LiLuNiGe (F-43m); PBEsol+DMFT; largest lasting moment of a d shell in the paramagnet: 0.000 μB; largest instantaneous moment of a d shell: 0.987 μB
Ca$_{2}$NbN$_{3}$ (Cmc2$_{1}$); r2SCAN; computed widest gap near the Fermi level: 3.111 eV; computed gap between filled and empty levels: 3.111 eV
Ta2NbAg6 (R-3m); HSE06; computed band gap: 0.00 eV
TiIrCuAl (F$\bar{4}$3m), neutral Cu vacancy, 32-atom supercell, elemental reference states; PBEsol; formation energy: 0.46 eV
Bi$_{2}$Sb$_{3}$GaTe$_{9}$ (Cm), two-dimensional crystal, number of layers: 2; PBEsol+D3 (remark: doubtful); ionization potential: 4.82 eV
V$_{4}$ZnC$_{2}$S (P$\bar{6}$m2), neutral antisite C on the S sublattice, 32 atoms/cell; r2SCAN+rVV10; density of states within about 0.4 eV of the Fermi level: 0.514 states/eV per atom
YZn$_{2}$Ga (P6$_{3}$/mmc), (10$\bar{1}$0)-oriented surface, film thickness 7.4 Å; PBEsol; work function: 3.14 eV
MgZr$_{4}$N$_{5}$ (I4/m); PBEsol; formation energy: -1.82 eV/atom
KFe$_{2}$Se$_{3}$ (Cmcm); PBEsol; magnetic moment: 0.07 μB/atom
VTa$_{3}$NbC$_{5}$ (R3m); HSE06; density of states within about 0.4 eV of the Fermi level: 0.306 states/eV per atom
PdPtSn$_{4}$ (P4/mmm); r2SCAN; computed band gap: 0.00 eV
Au$_{16}$Al$_{7}$Ge (Cmmm), middle pair; LDA; density of states within about 0.4 eV of the Fermi level: 0.241 states/eV per atom
YbHg$_{2}$ (P6/mmm), (10$\bar{1}$1)-oriented surface, film thickness 10.6 Å; HSE06; work function: 3.40 eV
Al$_{2}$S$_{2}$Te (C2/m); r2SCAN+D3(BJ); hole mass (harmonic mean over directions): 0.365 m_e; shear modulus (Hill average): 18.57 GPa; Young's modulus (Hill average): 45.94 GPa; Poisson's ratio (Hill average): 0.237
SnGe$_{3}$S$_{2}$Se$_{2}$ (Cm), neutral interstitial Li, 32-atom supercell, elemental reference states; SOGGA11 (remark: doubtful: it includes the strain energy of another functional's geometry); formation energy: -1.18 eV
Pb$_{3}$CdSSe$_{3}$ (Imm2); SCAN; electron effective mass: 0.42 m_e